HfZrO4 (HZO) (Cmmm), substitutional gadolinium on the zirconium site (Gd(Zr)) by r²SCAN => Bader charge of the Gd atom in charge state +1 2.21 e